PBEsol predicts that the (010) surface plane of Bi1 S6 Sc3 [P21/m] (5.6-Å-thick slab) has an ionization energy of 6.2 eV.
PBEsol predicts that the (010) surface plane of Cd1 N2 Si1 [Pna21] (6.7-Å-thick slab) has an ionization energy of 5.7 eV.
r²SCAN gives the (11-20) surface plane of C1 Ca1 F1 O3 Rb1 [P-6m2] (7.7-Å-thick slab) an ionization energy of 5.8 eV.
r²SCAN predicts that the (11-20) surface plane of Au1 O2 Y1 [R-3m] (12.4-Å-thick slab) has an ionization energy of 4.5 eV.
WC predicts that a neutral Pt-on-Se antisite (site 3 of 4) in a sheet of Hf2PtSe4Te2 (27-atom cell) has an ionization energy of 5.0 eV.
HSE06 predicts that In substituting for Sn in a sheet of SnAt2 (1 in 12) has an ionization energy of 5.3 eV.
PBEsol gives the (11-20) surface plane of ordered Mg0.8Zn0.2Se [R3m] (6.2-Å-thick slab) an ionization energy of 5.9 eV.
WC predicts that the (11-20) surface plane of In4 P4 S1 Zn1 [R3m] (4.1-Å-thick slab) has an ionization energy of 5.4 eV.